Calculated properties

Compound  Space group  Functional  Remark  Result
Sc3SiTe2  Immm  WC  doubtful: it includes the strain energy of another functional's geometry  formation energy -1.08 eV per atom
Nb2Tl intermetallic  I4/mmm, No. 139  r2SCAN meta-GGA  -  lowest ω_opt(Γ) (< 0 if imaginary) 124.2 cm⁻¹
In2Al4AsP3Sb2  C2, No. 5  PBEsol+SOC  -  theoretical Eg^dir 0.419 eV
PtAl5  P-3m1  DFT (PBEsol)  -  lowest ω_opt(Γ) (< 0 if imaginary) 71.38 cm⁻¹